Calculated properties

crystal, system, functional, remark, Hf 4f7/2 XPS binding energy referred to the vacuum level of the surface before adsorption and calibrated to a single measured peak [eV]
amorphous HfO2 with 6.7 OH per nm², "surface Hf atom (bonded to 6 O, and to O of the adsorbate; 3.2 Å below the adsorbate-free surface's top heavy atom) beside intact adsorbed AlMe2(OiPr), coverage 0.84 per nm²", HSE06 ΔSCF on r2SCAN+rVV10 geometries, "its lab check passed, but had no case like this; one small patch, and a learned potential made the glass; its calibration, in a metal, may not carry over; less sure for a transition metal in a compound", 20.85
a-SiO2 (4.1 OH/nm²), "Hf atom (bonded to 4 I, and to 2 O of the surface) of intact adsorbed HfI4, θ = 0.69 nm⁻²", r2SCAN ΔSCF on r2SCAN+rVV10 geometries, "its lab check passed, but had no case like this; one small patch, and a learned potential made the glass; the surface is metastable, as it has a lower form; its calibration, in a metal, may not carry over; less sure for a transition metal in a compound", 22.34